{"formula": "SiH2I/Si-terminated NbSi2(10-12) with an Cl precoverage of 9.1 nm⁻²", "case": "periodic surface cell of 1.53 square nanometres", "xc": "RPBE//rev-vdW-DF2", "remark": "the same calculation in rev-vdW-DF2 missed its lab check on clean surfaces; the surface itself rearranges; the layer rearranges into a higher form than its reference, and a lower one may exist; a bond is so stretched that an adsorbate may be little more than its pieces; the layer has a lower arrangement that the search missed; the search may have missed a lower arrangement of the layer; may include a further rebuilding of the surface; the clean surface was searched harder than the layer", "adsorption energy penalty vs. the clean surface (positive = weaker binding) [eV]": 1.32}
{"formula": "amorphous indium-zinc oxide (5:1 In:Zn)", "case": "In atom (bonded to 6 O; 3.77 Å from the defect) at an O vacancy (charge +2; the missing O was bonded to 4 In; nearest metals In at 2.4 Å, In at 2.4 Å, In at 2.5 Å, In at 2.6 Å and Zn at 3.7 Å)", "xc": "HSE06 on r2SCAN geometries", "remark": "such values missed their lab check, which had only other elements; a learned potential made the glass; the sign means little, as η is near 1", "C_Q (e²qQ/h) of ¹¹⁵In [MHz]": 234}
{"formula": "Zr4Al3", "sg": "P6/mmm", "case": "antisite disorder, S_LRO = 0.01, versus 1 for the ordered crystal and 0 for random site occupancy", "xc": "LDA on PBEsol geometries", "remark": "the lattice partly rebuilt itself on relaxing; a cell changed shape, which a film might not allow", "g(EF), electronic density of states per atom at the Fermi level [states/(eV atom)]": 0.84, "energy per atom relative to the perfect crystal [eV per atom]": 0.243}
{"formula": "reaction HfCp2(NH)Cl2* → HfCp2(NH)Cl* + Cl* on Hf/N-terminated HfN(100)", "xc": "harmonic transition-state theory on rev-vdW-DF2", "remark": "this method missed its lab check on barriers; the saddle has no imaginary mode on a rigid slab", "log10(k1/s⁻¹), forward step, T = 200 °C": 9.0, "log10(k1/s⁻¹), forward step, T = 300 °C": 9.5, "log10(k1/s⁻¹), forward step, T = 400 °C": 9.8, "log10 of the reverse rate constant in s⁻¹ at 300 °C, per site at unit coverages": 2.6}
{"formula": "OsSi (osmium monosilicide)", "sg": "Pm-3m", "case": "free-standing 0.79 nm diameter [110] nanowire, 16 atoms/cell, cell formula Os8Si8, 300 K, I ∥ wire axis, site-projected within atomic spheres", "xc": "DFT-r2SCAN", "remark": "magnetic here, unlike the bulk, perhaps spuriously", "G_undercoordinated/G_total (ballistic) [%]": 99.0}
{"formula": "interstitial H near the HfO2/InAs(001) interface, the InAs being In-terminated", "case": "1.8 Å into the InAs from interface 1, the upper cation-terminated (001) face of InAs against HfO2, bonded to 1 O at charge +1, bonded to 1 In at charge -1", "xc": "DFT-HSE06", "remark": "one site in one model; one charge is only metastable; this method missed its lab check; includes rebonding", "ΔQ (0/-1) [amu^½ Å]": 8.2}
{"formula": "ALD surface step CH3OH* + Cl* → CH3O* + HCl* on Mo(110) with 5.3 nm⁻² of preadsorbed Cl", "case": "periodic surface cell of 1.12 square nanometres", "xc": "r2SCAN+rVV10//rev-vdW-DF2", "remark": "the same calculation in rev-vdW-DF2 missed its lab check on clean surfaces' barriers; the layer rearranges into a higher form than its reference, and a lower one may exist", "activation energy Ea (reference: reactants adsorbed separately) [eV]": 1.00}
{"formula": "the reaction CO2* → CO* + O* on Si-terminated ZrSi2(021) (axes c < a < b)", "xc": "rev-vdW-DF2", "remark": "this method missed its lab check", "forward barrier Ea,fwd, referenced to the adsorbed reactant [eV]": 0.36, "saddle-point energy with respect to the gaseous reactant [eV]": -0.43}
{"formula": "near-interfacial C_i defect in an a-Al2O3/a-InGaZn4O7 stack", "case": "3.5 Å into the amorphous InGaZn4O7 from interface 2, bonded to 3 O at charge +4, bonded to 1 In + 2 O at charge +2, Fermi level at the VBM of amorphous InGaZn4O7, against graphite", "xc": "HISS", "remark": "one site in one model; includes a wider rearrangement of the stack; not checked against measurements", "defect formation energy in charge state +3 [eV]": -5.06, "defect formation energy in charge state +2 [eV]": -4.02}
{"formula": "bare, unpassivated (101) surface of the anatase polymorph of TiO2", "case": "Cl atom (bonded to Si) of intact adsorbed SiHCl3, adsorbate coverage of 0.86 per nm²", "xc": "HSE06 ΔSCF on r2SCAN+rVV10 geometries", "remark": "its lab check passed, but had no case like this; at best metastable, as a reacted form is lower", "Cl 2p3/2 core-level binding energy (CLBE, from the surface's pre-adsorption vacuum level, aligned to one measured peak) [eV]": 206.19}
{"formula": "MoBr adsorbate on the silicon-terminated (110) face of Mo3Si already covered by 14.8 additional silicon atoms per square nanometer", "case": "periodic surface cell of 1.35 square nanometres", "xc": "rev-vdW-DF2", "remark": "the surface itself rearranges; the layer has a lower arrangement that the search missed", "net QTAIM charge on the adsorbate [e]": -0.07, "change in work function due to adsorption [eV]": 0.28, "highest unscaled harmonic adsorbate frequency ω_max [1/cm]": 280}
{"formula": "monoclinic hafnia", "case": "nearest-neighbor Ba_Hf–Ta_Hf pair, charge -1, atom: O with 1 Ta at 1.93 Å, 1 Hf at 1.97 Å, 1 O at 2.32 Å and 1 Ba at 2.36 Å, 1.9 Å from the defect", "xc": "HSE06 ΔSCF on r2SCAN geometries", "remark": "such values missed their lab check", "oxygen 1s core-electron binding energy minus its value at the same site in the defect-free lattice [eV]": -0.21, "O 1s core-level binding energy shift relative to the average over O sites in the perfect crystal [eV]": -0.46}